First-principles data

r2SCAN gives a (100)-oriented surface of WTiO<sub>5</sub> [No. 31] (9.4 Å thick layer) an E<sub>surf</sub> of 0.85 J/m^2.
PBEsol gives the (010) surface of ZrTiSi2 [Pmn21] (6.7 Å film) an E<sub>surf</sub> of 2.64 J/m^2.
PBEsol gives a (100)-oriented surface of Al<sub>2</sub>Ga<sub>2</sub>InP<sub>5</sub> [No. 44] (5.9 Å thick layer) an ionization energy of 5.23 eV.
PBEsol predicts that the (001) surface of Hf2Au [I4/mmm] (11.5 Å film) has a mean nearest-neighbor separation of 2.912 Å, a film thickness t from the outermost nuclear positions of 9.332 Å and a closest atom–atom distance of 2.911 Å.
PET-OMAD-S (machine-learned potential) gives AlGa<sub>2</sub>In<sub>2</sub>As<sub>5</sub> [No. 160] an elastic stiffness constant C<sub>44</sub> of 26.06 GPa, a ν<sub>VRH</sub> of 0.281, a H<sub>V</sub> (empirical estimate) of 4.558 GPa, a polycrystalline P-wave velocity of 4.401 km/s, a shear sound speed (polycrystalline) of 2.427 km/s and a Debye temperature from elastic wave velocities of 275.5 K.
SevenNet-0 (machine-learned potential) predicts that a sheet of ZrHfSeSO<sub>4</sub> (remark: doubtful: the cell and its end members may not have kept one structure) has a mixing energy relative to isostructural HfZrSeS<sub>5</sub> and HfZrSeO<sub>5</sub> sheets of -150.2 meV atom⁻¹.
r2SCAN+rVV10 predicts that a sheet of Sb<sub>2</sub>Se<sub>3</sub> [No. 62] (number of layers: 1) has a calculated energy band gap of 1.04 eV. Experiment gives bulk Sb2Se3 (orthorhombic, Pnma) a band gap of 1.2 eV (0 K, approximate).
PBEsol gives an Ag-on-Na substitution (Ag<sub>Na</sub>) in Al<sub>2</sub>LiNaO<sub>4</sub> [No. 12] (substituted fraction x = 1/4) a calculated largest eigenvalue gap in the neighborhood of the Fermi level of 3.180 eV and a calculated E<sub>gap</sub> (HOMO-LUMO) of 3.180 eV.
AM05 gives Cd<sub>2</sub>Zn<sub>3</sub>S<sub>4</sub>Te [No. 44] (remark: doubtful: the pseudopotential, basis or grid may have caused an error) an energy relative to the composition-weighted average of Zn<sub>5</sub>S<sub>4</sub>Te and Cd<sub>5</sub>S<sub>4</sub>Te in their I-4m2 forms of 6.401 meV atom⁻¹.
r2SCAN gives a (110)-oriented surface of Al<sub>2</sub>Ru [No. 139] (8.9 Å thick layer) a work function of 4.46 eV.
HSE06+D3(BJ) gives K<sub>4</sub>Se<sub>3</sub>S<sub>3</sub> [No. 1] a calculated energy band gap of 1.87 eV.
AM05 gives the (11-20) surface of CdHgSeTe [R3m] (8.9 Å film) an ionization energy of 5.24 eV.
PBE gives a (100)-oriented surface of V<sub>2</sub>LuYO<sub>8</sub> [No. 119] (3.6 Å thick layer) a conduction band minimum below the vacuum level of 3.85 eV.
vdW-DF-cx predicts that Al<sub>5</sub>P<sub>4</sub>As [No. 44] (remark: doubtful) has an average electron effective mass of 0.32 m_e.
PBE0@PBE predicts that a (010)-oriented surface of AgLi<sub>2</sub>Br<sub>3</sub> [No. 12] (12.0 Å thick layer) has a calculated energy band gap of 4.69 eV.
PBE gives Cu<sub>2</sub>CaSrSb<sub>2</sub> [No. 164] a calculated energy band gap of 0.00 eV.
PBE gives a S-on-O substitution (S<sub>O</sub>) in BiY<sub>2</sub>O<sub>2</sub> [No. 139] (dopant: S, 25%) a density of states within about 0.4 eV of the Fermi energy of 0.172 states/eV per atom.
PBE gives a (10-10)-oriented surface of B<sub>6</sub>N<sub>3</sub>As<sub>2</sub>P [No. 157] (13.4 Å thick layer) an E<sub>surf</sub> of -1.10 J/m^2.
r2SCAN+rVV10 predicts that a (100)-oriented surface of Ni<sub>2</sub>Y<sub>2</sub>Ge [No. 71] (6.1 Å thick layer) has a work function of 3.50 eV.
PBE predicts that a (001)-oriented surface of Ge-III (7.1 Å thick hydrogen-passivated film) has a calculated minimum vertical band gap of 1.495 eV.
PBE predicts that ZnMg<sub>3</sub>Se<sub>4</sub> [No. 215] has an ε<sub>∞</sub> (isotropic average) of 5.199, a directionally averaged long-wavelength refractive index of 2.280 and a birefringence Δn (n<sub>e</sub> − n<sub>o</sub>) of 0.000.
SevenNet-l3i5 (machine-learned potential) predicts that Ga<sub>3</sub>InO<sub>6</sub> [No. 146] has a volume of 10.8 A^3/atom.
PBE gives a (11-20) film of HfNbC2 (about 8 Å thick ({110} on the underlying cubic axes), with W for the outermost Nb) a calculated energy band gap of 0.00 eV.
PBE predicts that the (10-10) surface of HgZnSe2 [P63mc] (3.7 Å film) has an E<sub>surf</sub> of 0.15 J/m^2.
HSE06@PBE gives W4Se7S [R3m] a calculated minimum vertical band gap of 1.849 eV.
SCAN gives hexagonal CdTe (remark: doubtful: it includes the strain energy of another functional's geometry) a formation energy from the elements of -0.48 eV per atom. Measurements on CdTe (F-43m) find a formation enthalpy of -24.3 kcal/mol (298 K).
PET-MAD-S 1.6+D3(BJ) (machine-learned potential) predicts that a sheet of InTe [No. 187] (3L) has a cleavage energy E<sub>cl</sub> of 0.29 J/m^2.
PBEsol gives As substituting for S in Mg4SSe3 [Pm] (1 in 4) an a-axis length of 6.649 Å, a lattice constant b of 4.210 Å, a cell parameter along the c axis of 7.282 Å, an average distance from the dopant site to its 4 nearest neighbors of 2.608 Å and a volume change per atom of 1.156 %.
HSEsol predicts that a neutral W-site vacancy (V<sub>W</sub>) (next to 3 S and 3 Se) in W<sub>2</sub>SSe<sub>3</sub> [No. 156] (24-atom supercell) (remark: doubtful: the moment doesn't fit the electron count, so bands are partly filled on this k-mesh) has a calculated E<sub>gap</sub> (HOMO-LUMO) of 0.000 eV, a net magnetic moment of the simulation cell (spin only) of 1.5 Bohr magnetons and a largest local magnetic moment (spin contribution) of 0.139 Bohr magnetons.
MACE-MPA-0 (machine-learned potential) predicts that Ga substituting for W in NbWSe4 [P-6m2] (1 in 4) (remark: doubtful: it includes the strain energy of another functional's geometry) has a substitution energy E<sub>sub</sub> of 1.68 eV.
PBE gives a neutral Al-site vacancy (V<sub>Al</sub>) in AlInO<sub>3</sub> [No. 161] (40-atom supercell) an average nearest-neighbor outward relaxation at the defect site of 0.196 Å and a displacement d<sub>max</sub> of the most displaced host atom of 0.296 Å.
HSE06 predicts that SnSb<sub>2</sub>Te<sub>4</sub> [No. 166] has a calculated energy band gap of 0.29 eV.